According to TASK, an O vacancy with added H near the interface of amorphous HfO2 on amorphous Al2O3 (0.1 Å into the amorphous Al2O3 from interface 1) (remark: one site in one model; a metastable level in HSE06; the passivant doesn't stay bonded at the defect; a nearby site is lower; a lower state of another sort isn't counted; includes a wider rearrangement of the stack; the same calculation in HSE06 missed its lab check) has a transition level above valence band of amorphous HfO2 (+2/+1) of 1.20 eV. According to TASK, defect complex of an oxygen vacancy and an added hydrogen atom near the a-HfO2/a-SiO2 heterointerface (0.8 Å into the amorphous SiO2 from interface 1) (remark: one site in one model; includes a wider rearrangement of the stack; the same calculation in HSE06 missed its lab check) has a transition level above valence band of amorphous HfO2 (+1/-1) of 3.30 eV.